{"formula": "In3AlAs4", "sg": "P-43m", "case": "interstitial O, an ordered alloy", "xc": "r²SCAN+rVV10", "net atomic charge of O from Bader analysis, defect charge state 0 [e]": -1.45}
{"formula": "clean GaN(10-10) surface under −3.0% in-plane strain", "case": "neutral O atom on N's site, 1.24 nm² supercell", "xc": "r²SCAN+rVV10", "remark": "the dopant has lost some of that site's bonds; the reference has a trapped carrier, so it depends on that one's depth", "Bader charge of the O atom (in the third atomic layer) [e]": -1.35}
{"formula": "interstitial O in a stack of monoclinic HfO2(010) between TiN(001) electrodes with 7.5 more O per nm²", "case": "in the electrode's outer plane at interface 2, 9.4×10¹³ per cm²", "xc": "hybrid DFT (HSE06)", "remark": "one site in one model; the defect moves or rebonds away from this site", "Bader effective charge of the O atom (negative = electrons gained) [e]": -1.32}
{"formula": "O interstitial in a metal–insulator–metal stack of amorphous HfO2 with Ru(0001) electrodes", "case": "3.5 Å deep in the electrode from interface 1, areal density 10.5×10¹³ cm⁻²", "xc": "hybrid DFT (HSE06)", "remark": "one site in one model; run without spin", "Bader effective charge of the O atom (negative = electrons gained) [e]": -1.00}
{"formula": "O interstitial in a metal–insulator–metal stack of amorphous HfO2 with Pt(111) electrodes", "case": "2.9 Å deep in the electrode from interface 1, areal density 9.9×10¹³ cm⁻²", "xc": "DFT-PBEsol", "remark": "one site in one model", "Bader effective charge of the O atom (negative = electrons gained) [e]": -0.75}
{"formula": "O_N in the TaN(001)–m-HfO2(001)–TaN(001) capacitor stack", "case": "4.3 Å into the electrode, measured from interface 1, bonded to 6×Ta, 7.5×10¹³/cm²", "xc": "LAK", "remark": "one site in one model; unstable Bader basins", "Bader effective charge of the O atom (negative = electrons gained) [e]": -1.44}
{"formula": "interstitial O in a stack of orthorhombic Hf0.5Zr0.5O2 between W(001) electrodes with 6.0 more O per nm²", "case": "3.0 Å deep in the electrode from interface 1, areal density 7.5×10¹³ cm⁻²", "xc": "LAK", "remark": "one site in one model", "Bader effective charge of the O atom (negative = electrons gained) [e]": -1.34}
{"formula": "wurtzite CdS", "sg": "P63mc", "case": "O on S's site", "xc": "r²SCAN+rVV10", "net atomic charge of O from Bader analysis, defect charge state 0 [e]": -1.21}
{"formula": "rutile MgF2", "sg": "P42/mnm", "case": "interstitial O", "xc": "DFT (r2SCAN)", "net atomic charge of O from Bader analysis, defect charge state +2 [e]": 0.28, "net atomic charge of O from Bader analysis, defect charge state +1 [e]": -0.01, "net atomic charge of O from Bader analysis, defect charge state 0 [e]": -0.63, "net atomic charge of O from Bader analysis, defect charge state -1 [e]": -1.00}
{"formula": "O interstitial in a TiN(001)/amorphous ZrO2/TiN(001) stack", "case": "3.2 Å deep in the electrode from interface 1, areal density 8.6×10¹³ cm⁻²", "xc": "hybrid DFT (HSE06)", "remark": "one site in one model", "Bader effective charge of the O atom (negative = electrons gained) [e]": -1.20}
{"formula": "O_i in the Mo(110)-electrode/amorphous SiO2/Mo(110)-electrode stack with 1.8 nm⁻² of excess O", "case": "3.3 Å deep in the electrode from interface 1, areal density 8.9×10¹³ cm⁻²", "xc": "hybrid DFT (HSE06)", "remark": "one site in one model", "Bader effective charge of the O atom (negative = electrons gained) [e]": -1.32}
{"formula": "interstitial O in a stack of monoclinic HfO2(010) between Mo(110) electrodes with 5.6 more O per nm²", "case": "3.3 Å deep in the electrode from interface 1, areal density 9.4×10¹³ cm⁻²", "xc": "LAK", "remark": "one site in one model", "Bader effective charge of the O atom (negative = electrons gained) [e]": -1.31}
{"formula": "O interstitial in a TiN(001)/amorphous Al2O3/TiN(001) stack", "case": "2.5 Å deep in the electrode from interface 1, areal density 8.6×10¹³ cm⁻²", "xc": "DFT-PBEsol", "remark": "one site in one model; the defect moves or rebonds away from this site", "Bader effective charge of the O atom (negative = electrons gained) [e]": -1.28}
{"formula": "Si-I", "case": "substitutional O", "xc": "DFT (r2SCAN)", "remark": "may be far off, from a poor partition", "net atomic charge of O from Bader analysis, defect charge state 0 [e]": -1.69, "net atomic charge of O from Bader analysis, defect charge state -1 [e]": -1.71}
{"formula": "beta-Si3N4", "sg": "P63/m", "case": "interstitial O", "xc": "DFT (r2SCAN)", "net atomic charge of O from Bader analysis, defect charge state +1 [e]": -0.96, "net atomic charge of O from Bader analysis, defect charge state 0 [e]": -0.88, "net atomic charge of O from Bader analysis, defect charge state -1 [e]": -1.05, "net atomic charge of O from Bader analysis, defect charge state -2 [e]": -1.65}
{"formula": "interstitial O in a stack of orthorhombic Hf0.5Zr0.5O2 between TiN(111) electrodes", "case": "2.6 Å inside the electrode from interface 1, 6.3×10¹³ per cm²", "xc": "DFT-PBEsol", "remark": "one site in one model; only metastable here", "Bader effective charge of the O atom (negative = electrons gained) [e]": -1.15}
{"formula": "interstitial O in a stack of monoclinic HfO2(010) between W(110) electrodes with 5.6 more O per nm²", "case": "3.5 Å inside the electrode from interface 1, 9.4×10¹³ per cm²", "xc": "LAK", "remark": "one site in one model", "Bader effective charge of the O atom (negative = electrons gained) [e]": -1.36}
{"formula": "zinc-blende ZnSe", "sg": "F-43m, cubic", "case": "O interstitial", "xc": "DFT (r2SCAN)", "net atomic charge of O from Bader analysis, defect charge state 0 [e]": -1.08, "net atomic charge of O from Bader analysis, defect charge state -2 [e]": -1.30}
{"formula": "O on N's site in a stack of amorphous Ta2O5 between TiN(001) electrodes", "case": "4.2 Å into the electrode, measured from interface 1, bonded to 6×Ti, 8.6×10¹³/cm²", "xc": "LAK", "remark": "one site in one model", "Bader effective charge of the O atom (negative = electrons gained) [e]": -1.48}
{"formula": "Ti on W's site beside O on Se's site in free-standing monolayer 2H-WSe2", "xc": "hybrid DFT (HSE06)", "remark": "such sites, shapes and spins missed their lab check", "net Bader charge of O in the -1 charge state [e]": -1.20, "net spin polarization N_↑ − N_↓ in the -2 charge state [μB]": 0.0, "Ti–O bond length to the nearest neighbor (q = -2) [Å]": 2.02, "net Bader charge of Ti in the -2 charge state [e]": 1.68, "O–Ti bond length to the nearest neighbor (q = -2) [Å]": 2.02, "net Bader charge of O in the -2 charge state [e]": -1.20}
{"formula": "Al7BN8", "sg": "Cm, monoclinic", "case": "O interstitial, ordered alloy", "xc": "DFT (r2SCAN)", "remark": "the guest may have taken a host atom's site; this charge state isn't settled", "net atomic charge of O from Bader analysis, defect charge state +2 [e]": -1.73}
{"formula": "O on N's site in a stack of amorphous SiO2 between TaN(001) electrodes with 4.0 more O per nm²", "case": "in the electrode's outer plane at interface 1, at a site bonded to 5 Ta, 8.0×10¹³ per cm²", "xc": "hybrid DFT (HSE06)", "remark": "one site in one model", "Bader effective charge of the O atom (negative = electrons gained) [e]": -1.42}
{"formula": "alpha-GeTe", "sg": "R3m", "case": "interstitial O", "xc": "r²SCAN+rVV10", "net atomic charge of O from Bader analysis, defect charge state 0 [e]": -1.24, "net atomic charge of O from Bader analysis, defect charge state -2 [e]": -1.33}
{"formula": "As2Se3", "sg": "C2/m, monoclinic", "case": "O interstitial", "xc": "r²SCAN+rVV10", "net atomic charge of O from Bader analysis, defect charge state 0 [e]": -1.09, "net atomic charge of O from Bader analysis, defect charge state -2 [e]": -1.19}